Computed values

crystal, space group, system, observed, theory, remark, energy of formation [eV/atom]
BiSb3Se2Te4, "Cm, #8", -, -, PBEsol+D3(BJ), doubtful: it includes the strain energy of another functional's geometry, -0.2
AgBr2Cl3Li2Na2, "Imm2, #44", -, -, PBE+D3(BJ), doubtful: it includes the strain energy of another functional's geometry, -1.6
As2In3Sb, "Cmc21, #36", -, -, MACE-MPA-0+D3(BJ) (machine-learned potential), -, -0.1
HfNi2Si2, I4/mmm, -, -, PW91, doubtful: it includes the strain energy of another functional's geometry, -0.7
disodium selenite (Na2SeO3), "P321, #150", -, "Na2SeO3 (P21/c): formation enthalpy -959.62 kJ/mol (single crystal, 298.15 K, solution calorimetry)", DFT-PBEsol, doubtful, -1.5
ordered SnS1.25Te0.75, "Cm, #8", -, -, DFT-PBEsol, -, -0.3
ordered In0.5Ga0.5Se, "R3m, #160", -, -, r²SCAN+SOC, doubtful: it includes the strain energy of another functional's geometry, -0.6
PtSe4Sn, "P2/m, #10", "two-dimensional crystal, 1 layer", -, MACE-MPA-0 (machine-learned potential), doubtful: it includes the strain energy of another functional's geometry, -0.3
Cd3MgO6Zn2, "P3m1, #156", -, -, DFT-PBEsol, -, -1.4
ordered BaTe0.5S2.5, "Cmm2, #35", -, -, DFT-PBEsol, -, -1.1
ordered Sn0.2Si0.3Ge0.5, "Imm2, #44", -, -, DFT-PBEsol, -, 0.1
barium metaantimonate (BaSb2O6), "P-31m, #162", -, -, DFT-PBE, -, -1.9
spinel copper cobalt sulfide, -, -, -, DFT (LDA), -, -0.7
ordered Ba0.5Sr0.5Ga4, "C2/m, #12", -, -, DFT-r2SCAN, doubtful: it includes the strain energy of another functional's geometry, -0.5
SiGe2C2, Cm, -, -, PET-OMAD-S (machine-learned potential), -, 0.7
AlBiLaO6Sc, "R3, #146", -, -, MACE-MPA-0 (machine-learned potential), -, -2.8
hafnium(IV) telluride (HfTe2), "P-3m1, #164", "two-dimensional crystal, 1 layer", -, vdW-DF-cx, doubtful: it includes the strain energy of another functional's geometry, -0.7
Ge2BiSbS5, Cm, -, -, DFT (LDA), -, -0.3
LaS3Sc2, "Immm, #71", -, -, SCAN, doubtful: it includes the strain energy of another functional's geometry, -2.1
tantalum disulphide (TaS2), "R-3m, #166", "two-dimensional crystal, 1 layer", -, PET-OMat-S (machine-learned potential), doubtful: it includes the strain energy of another functional's geometry, -1.0
Nb2AlC MAX phase, P63/mmc, -, -, PET-OMAD-S (machine-learned potential), -, -0.6
tetragonal barium lead oxide, -, -, -, SevenNet-l3i5+D3(BJ) (machine-learned potential), -, -1.8
Sc2TaNbO8, P2, -, -, SevenNet-0 (machine-learned potential), -, -3.1
Nb2O8ScY, "P2, #3", -, -, DFT-PBEsol, -, -3.2
WMn, Cmm2, -, -, DFT-r2SCAN, doubtful: it includes the strain energy of another functional's geometry, 0.3
alpha-tin(II) oxide, -, -, "formation enthalpy -68.4 kcal/mol (single crystal, 298 K)", DFT (LDA), doubtful: it includes the strain energy of another functional's geometry, -1.5
SnSTe, P3m1, "sheet, 1 layer", -, PBEsol+D3, doubtful: it includes the strain energy of another functional's geometry, -0.1
Mg3Cd, P63/mmc, -, formation enthalpy -22.6 kJ/mol for Mg3Cd (298 K), DFT-PBE, -, -0.1
Be3HgS2Se2, "R3m, #160", -, -, DFT-PBEsol, -, -0.6
Br5IMg2Pb, "Pm, #6", -, -, PET-OMat-S+D3(BJ) (machine-learned potential), -, -1.5
ordered Mg0.5Cd0.5HfRe2Fe2, "P1, #1", -, -, DFT-r2SCAN, doubtful: it includes the strain energy of another functional's geometry, 0.0
ordered In0.5Ga0.5P0.5Sb0.5, "R3m, #160", -, -, PET-OMAD-S (machine-learned potential), -, -0.1